{"compound": "cubic ZrN", "space_group": "Fm-3m", "system": "under a constant hydrostatic pressure of 4 GPa, in tension along [100], other stresses relaxed, stress and strain counted from the hydrostatic state", "method": "r²SCAN", "remark": "past the first instability in r2SCAN", "lowest normal-mode frequency of a small supercell at tensile strain ε = 10% (centre-of-mass translations omitted, negative for an unstable mode) [THz]": -1.79, "lowest normal-mode frequency of a small supercell at tensile strain ε = 12.5% (centre-of-mass translations omitted, negative for an unstable mode) [THz]": -6.97}
{"compound": "Si on Hf's site near the interface of monoclinic HfO2(001) on amorphous SiO2", "system": "1.3 Å into the monoclinic HfO2 from interface 1, at a site bonded to 7 O", "method": "HISS", "remark": "one site in one model; shallow levels aren't counted", "stable charge state with the Fermi level at the VBM of monoclinic HfO₂ [e]": 2, "stable q for EF = CBM of monoclinic HfO₂ [e]": -2}
{"compound": "hydroxylated MgO(111), with 13.1 bridging OH per nm²", "system": "band of the symmetric Hf-Cl stretch of Cl bonded to Hf (mixed with the motion of the slab's own bonds; one mode per cell) at the reacting site after the step O-H* + HfCl4 → O-HfCl3* + HCl, 0.9 nm² cell", "method": "r2SCAN+rVV10", "remark": "the product may have lower forms; less sure, as it couples to atoms that were held", "portion of the band attributable to the stated motion [%]": 57}
{"compound": "monoclinic ZrO2", "space_group": "P21/c", "system": "Ga on Zr's site next to N on O's site, charge +3, spin 1/2, on the O site with 3 Zr at a mean 2.09 Å, about C1 symmetry, nucleus: Ga with 4 O at 1.86 to 1.97 Å and 1 N at 1.94 Å, part of the defect, 1.94 Å from the atom with the most spin", "method": "PBEsol on HSE06 geometries", "remark": "the isotropic part lacks core polarization", "A_iso(⁶⁹Ga) [MHz]": 127, "anisotropic part (A∥ − a_iso)/2 of the ⁶⁹Ga hyperfine interaction [MHz]": 11.5}